Calculated properties

crystal; case; functional; remark; result
substitutional Ag replacing one Si atom at a depth of 5.1 Å beneath the Si-terminated C49-TiSi₂(021) surface; cell axes ordered a < c < b; r2SCAN+rVV10 on rescaled rev-vdW-DF2 geometries; "the same calculation in rev-vdW-DF2 missed its lab check on pure metals; the real surface would probably be partly covered by its own adatoms"; Ag-for-Si substitution energy vs. solid silver and silicon 1.41 eV
amorphous In-Zn-O with In:Zn = 1:1; "In atom (bonded to 5 O; 3.95 Å from the defect) at interstitial H (charge -1; as a hydroxyl; nearest metals Zn at 2.5 Å, In at 2.6 Å, In at 2.8 Å, Zn at 2.8 Å and In at 3.5 Å)"; r²SCAN; "not checked against measurements; a learned potential made the glass; it may ionize in a larger cell; metals trap two of the electrons, and in HSE06 such forms are almost never as stable as charge +1; includes a lasting rearrangement of the glass; without the cell's charged background, about 0.2 eV higher per unit of positive charge; with the core hole its sign may differ"; "initial-state In 1s core-level binding energy shift relative to the In average in the defect-free film -0.04 eV; defect-induced initial-state shift in the In 1s binding energy of the same atom 0.11 eV"